DFT results

Calculations on the reaction O-H* + GeCl4 → O-GeCl3* + HCl on a-SiO₂ slab with 4.1 surface OH per nm² (1.45 nm² periodic slab model) with rev-vdW-DF2//r²SCAN+rVV10 (remark: r2SCAN+rVV10 missed its lab check on barriers; a higher saddle may lie on the way; one patch of a glass that a learned potential made; the slab has a lower form) yield a transition-state energy referenced to the reactants at infinite separation of 0.47 eV.

With r²SCAN+rVV10, we obtain for the reaction pyridine → C5H4N* + H* (by C-H scission) on amorphous WO3 with 4.1 OH per nm² (a model of tungsten's native oxide) (1.46 nm² cell) (remark: one patch of a glass that a learned potential made) a H–O separation at the saddle point for the bond that forms of 1.16 Å, a C–W separation at the saddle point for the bond that forms of 2.45 Å, a d_TS(C–H) of the bond cleaved in the reaction of 1.46 Å and a lower limit of the transition-state imaginary frequency of 1126 cm^-1.

Calculations on the homogeneous gas reaction in which TiI₄ and SiH₂Cl₂ swap ligands to yield TiHI₃ and SiHCl₂I with PBE0-D3(BJ)//ωB97X-D3(BJ) (remark: not checked against measurements; the saddle lies below the separated products) yield an enthalpy of activation at 298 K (singlet pathway, from separated reactants) of 91.9 kJ mol⁻¹.

Calculations on a hydroxylated β-Ga₂O₃(010) slab with initial terminal and bridging OH densities of 5.8 and 5.8 nm⁻², respectively, and Br in place of 8.7 OH per nm² (in-plane supercell area: 1.37 nm2) with r²SCAN+rVV10 (remark: a rebuilt layer, which a real surface needn't reach; from a provisional projection) yield a mean ICOHP of the intact Ga–O back bonds before modification, for surface Ga bonded to 1 Br of the added atoms of -5.62 eV and a back-bond strength as mean ICOHP after modification, intact Ga–O bonds of surface Ga bonded to 1 added Br of -5.31 eV.

With ωB97M-V/SMD//B3LYP-D4, we obtain for the aqueous cleavage of the Si-Si bond of SiH2(OH)-SiH2OH (a cluster model of silicon) by HF2⁻ (3 further explicit waters, etchant at 1 mol/L, associative path) (remark: this method missed its lab check; the change with temperature is unreliable) a ΔG‡ at 80 °C (maximum rise in G from the reactants or any prior minimum) of 78.5 kJ mol⁻¹ and a log10 of the Eyring rate constant per bond (s⁻¹) at 80 °C and 1 M etchant of 1.3.

Calculations on a C atom (in C2H5Zn; bonded to 2 H, C and Zn) of reacted ZnEt2 (split into C2H5Zn (on O) and C2H5 (on Al)) on amorphous Al2O3 with 7.2 OH per nm² (coverage 0.45 per nm²) with r²SCAN on r²SCAN+rVV10 geometries (remark: one small patch, and a learned potential made the glass; the surface is metastable, as it has a lower form; other products may be lower) yield a ground-state partial charge on C from Bader analysis of -0.27 e, a C Bader charge (core-hole state, incl. hole charge) of -1.13 e and a gain in QTAIM electron population of the adsorbate due to the core hole (exaggerates the charge transfer) of 0.17.

With rev-vdW-DF2, we obtain for SiCl3N(C(CH3)(NCH(CH3)2))(CH(CH3)2) adsorbed on Co/Si-terminated CoSi(100) (remark: a lower, chelated state may have been missed) a closest Cl(ads)–Co(surf) contact of 2.39 Å, a length of the longest C-C bond within the adsorbed species of 1.53 Å, a d_max(C-N) within the adsorbate of 1.50 Å, a N–Si bond distance in the adsorbate of 1.72 Å and a d_max(Si-Cl) within the adsorbate of 2.09 Å.

With PW6B95-D3(BJ)//ωB97X-D3(BJ), we obtain for the gas-phase reaction GeH₄ + N₂H₄ → GeH₃NHNH₂ + H₂ a ΔH_rxn at 298 K of 13.4 kJ mol⁻¹.

Calculations on individual Cs atom on a free-standing graphene membrane with one C vacancy, its 3 undercoordinated neighbours replaced by N (where the atom settles on the sheet) with r²SCAN+rVV10 (remark: this method missed its lab check) yield an out-of-plane distance from the centre plane of the sheet of 2.51 Å.

Calculations on scission of surface-bound MoO(OH)Cl₂ into surface-bound MoOCl₂ and OH on Mo(321) with optB88-vdW//rev-vdW-DF2 (remark: this method puts whole depositions too far uphill) yield an energy of reaction with all species adsorbed separately of -0.45 eV.

With PBE0-D3(BJ)//ωB97X-D3(BJ), we obtain for the gas-phase reaction WF₆ + H₂O₂ → W(OOH)F₅ + HF (remark: the same calculation in ωB97M-V missed its lab check on activation energies) an enthalpy of activation at 298 K (singlet pathway, from separated reactants) of 73.8 kJ mol⁻¹.

With HSE06 on r²SCAN geometries, we obtain for an O atom (bonded to 4 In; to 3 In without the defect; 3.34 Å from the defect) at interstitial H (charge -1; as H on metal; nearest metals In at 1.8 Å, In at 1.9 Å, Zn at 2.9 Å, In at 3.0 Å and Zn at 3.4 Å) in amorphous In-Zn-O with In:Zn = 2:1 (remark: such values missed their lab check; a learned potential made the glass; usually not the lowest form at this charge) a ¹⁷O C_Q of 2.27 MHz.